Simulation summary

At the PBEsol+D3 level, NaIBr2 in R-3m (remark: doubtful: it relaxed to a cell whose proportions differ from the given one's by over 8%) shows an effective mass of electrons of 0.35 m0.
At the DFT (r2SCAN) level, Al₂In₂PAsSb₂ in #38 shows a formation energy of -0.3 eV per atom.
At the DFT-PBEsol level, Mg₂ScN in #166 shows a cell volume per atom of 17 Å³/atom.
At the HSE12s level, ZrCuAl in #74 (cell parameters taken from TiCuAl) shows a magnetic moment of 0.4 μB/atom.
According to SOGGA11, TiNb₂Si₃Ge₃ in #5 has a formation energy of -0.5 eV per atom.
At the PBEsol+DMFT level, FeCo4In5 in P4/mmm shows a theoretical band-gap energy of 0.0 eV.
According to DFT-PBEsol, In₂B₂N₃As in #44 has a cell volume per atom of 13 Å³/atom.
According to GW (G₀W₀@r2SCAN), CTe₂ in #60 has a theoretical band-gap energy of 2.4 eV.
At the DFT (r2SCAN) level, Fe₂AgIn₃ in #123 shows a D(E) averaged from about 0.2 eV below to about 0.2 eV above EF of 0.647 states/eV per atom, a spin polarization around the Fermi energy of -57.97 % and a largest local magnetic moment (spin contribution) of 2.544 μ_B.
According to DFT (r2SCAN), Hg₂Cd₆S₇Se in #156 (ε_biax = -1% in the (11-20) plane) has an energy relative to the unstrained structure of 1.353 meV per atom and an average in-plane normal stress (+ tensile, − compressive) of -0.721 GPa.
At the DFT-PBEsol level, Ir₃PdNi₄ in #25 shows a D(E) averaged from about 0.2 eV below to about 0.2 eV above EF of 1.494 states/eV per atom.
At the DFT-PBEsol level, HfTi₃CN₂ in #1 (uniaxial strain ∥ [100]: -0.8%) shows a D(E) averaged from about 0.4 eV below to about 0.4 eV above EF of 0.344 states/eV per atom, an energy relative to the unstrained structure of 0.746 meV per atom and a tension-positive uniaxial stress of -2.652 GPa.